1. amorphous C54Si46 at 2.598 g/cm³: r²SCAN with HSE06's shift (remark: a learned potential made the glass; this method failed a lab check: refractive index) refractive index n at λ = 633 nm 2.907
2. amorphous In66Al20Zn14 oxide: r²SCAN with HSE06's shift (remark: a learned potential made the glass) refractive index n at λ = 633 nm 2.042
3. a-(SnO2)0.486(ZnO)0.384(Ga2O3)0.13: r²SCAN with HSE06's shift (remark: a learned potential made the glass) refractive index n at λ = 633 nm 2.025
4. a-(Ga2O3)0.65(In2O3)0.35: r²SCAN with HSE06's shift (remark: a learned potential made the glass) refractive index n at λ = 633 nm 1.976
5. a-(SnO2)0.626(ZnO)0.275(In2O3)0.099: r²SCAN with HSE06's shift (remark: a learned potential made the glass) refractive index n at λ = 633 nm 2.075
6. amorphous In77Ge15Al8 oxide: r²SCAN with HSE06's shift (remark: a learned potential made the glass) refractive index n at λ = 633 nm 2.041
7. amorphous In54Zn46 oxide: r²SCAN with HSE06's shift (remark: a learned potential made the glass) refractive index n at λ = 633 nm 2.168
8. a-(SiO2)0.555(ZnO)0.398(B2O3)0.047: r²SCAN with HSE06's shift (remark: a learned potential made the glass) refractive index n at λ = 633 nm 1.597